DFT results

When CrKRb2F6 (Fm-3m, No. 225) is calculated with DFT (PBE), the maximum local spin moment is 2.808 Bohr magnetons.
When the (001) surface of BiGaO3 (C2/m) (20.7 Å film) is calculated with DFT (PBEsol), the calculated bandgap is 1.78 eV.